Simulation summary

| compound | space group | case | method | remark | result |
|---|---|---|---|---|---|
| orthorhombic Ti2Pd3 (010) | Cmcm | 9.4 Å thick film | PBEsol | - | work function 4.5 eV |
| orthorhombic Na3Ba2SrAsSb2 | Amm2 | - | WC | - | hole eff. mass (directional harmonic avg.) 0.236 mₑ |
| tetragonal Ag2TeI4 (100) | I4/m | 16.0 Å thick film | PBEsol | - | surface energy 0.2 J m-2 |
| LaMn6Sn4Ge2 | P6/mmm | (10-11) surface, 4.1 Å film | MACE-MPA-0 (machine-learned potential) | - | surface energy 1.1 J m-2 |
| Co3Ni2Cu3 | R3m | Fe substituting for Co (next to 9 Co and 3 Ni), 8.33% Fe | r2SCAN | - | density of states within about 0.4 eV of the Fermi energy 0.778 states/eV per atom; spin polarisation in the vicinity of the Fermi level -58.86 %; net spin magnetization integrated over the cell 26.89 Bohr magnetons; largest atomic spin magnetic moment 2.988 Bohr magnetons |
| hexagonal MoZn3 (0001) | P63/mmc | 11.1 Å thick film | HSE06 | - | computed E_g 0.0 eV |
| hexagonal Pt5Al | P-62m | - | PBEsol | - | density of states within about 0.4 eV of the Fermi energy 0.946 states/eV per atom |
| trigonal In3Sb2 (10-10) | P-3m1 | 12.7 Å thick film | HSE06 | - | computed E_g 0.0 eV |
| Mg3Ga2Al | - | (010)-oriented film, ~7 Å thick ({001} of the parent tetragonal lattice), outermost Mg replaced by Ag | HSE12+SOC | - | density of states within about 0.2 eV of the Fermi energy 0.361 states/eV per atom |
| monoclinic Ca2Ti3O8 | C2/m | - | PBEsol | - | average volume per atom 12 Å³ per atom |
| Y2Pd2Al | P4/mbm | (100) surface, 11.1 Å film | r2SCAN+SOC | - | work function 3.1 eV |
| Na4BaAs2 | R-3m | neutral Na vacancy (11-fold site), 28-atom cell, from the pure elements | HSE06 | doubtful: it includes the strain energy of another functional's geometry | E_f 1.3 eV |
| trigonal Cs2NaVI6 | P-3m1 | neutral Cs vacancy (Vac_Cs), periodic cell with 30 atoms | PBEsol | - | density of states within about 0.4 eV of the Fermi energy 0.458 states/eV per atom; spin polarisation in the vicinity of the Fermi level 91.31 %; net spin magnetization integrated over the cell 5 Bohr magnetons; largest atomic spin magnetic moment 1.748 Bohr magnetons |
| tetragonal Sr2Rh2GeSi | P4mm | neutral native Si interstitial (Si_i), periodic cell with 24 atoms | rev-vdW-DF2 | - | density of states within about 0.4 eV of the Fermi energy 0.447 states/eV per atom |
| TeSe2 | - | neutral Te vacancy (V_Te) in a sheet, periodic cell with 36 atoms | HSE12 | doubtful: the run may have ended in a false, metastable or unconverged electronic or spin state | computed largest gap near E_F 0.977 eV |
| tetragonal Zr2NiCu3Si4 | P-4m2 | Ag on the Cu site (Ag_Cu) (site 1 of 3), 1/12 substitution | HSE06 | - | energy of substitution 1.4 eV |